Computed values

Task: estimate the harmonic transition-state theory on rev-vdW-DF2 result for the reaction O2* → 2 O* on Ru(0001) precovered with 5.9 Cl per nm² (1.02 nm² cell) (remark: this method missed its lab check on clean surfaces' barriers).
Answer: lg(k$_{fwd}$/s⁻¹) at 200 °C 12.8, lg(k$_{fwd}$/s⁻¹) at 300 °C 12.9, lg(k$_{fwd}$/s⁻¹) at 400 °C 12.9 and log₁₀(k_−1/s⁻¹), reverse step, per site with θ = 1 for each reacting adsorbate, T = 300 °C -15.7

Q: What does transition-state theory with Eckart tunneling on PW6B95-D3(BJ)//ωB97X-D3(BJ) give for the gas-phase protolysis GeCl4 + CH3CH(CH3)OH → GeCl3OCH(CH3)2 + HCl (remark: the same calculation in ωB97M-V missed its lab check on rates)?
A: The decadic logarithm of the reaction rate constant in cm³ per molecule per second at 100 °C in the high-pressure limit is -24.0, the decadic logarithm of the reaction rate constant in cm³ per molecule per second at 200 °C in the high-pressure limit is -22.1, the decadic logarithm of the reaction rate constant in cm³ per molecule per second at 300 °C in the high-pressure limit is -20.9 and the decadic logarithm of the reaction rate constant in cm³ per molecule per second at 400 °C in the high-pressure limit is -20.0.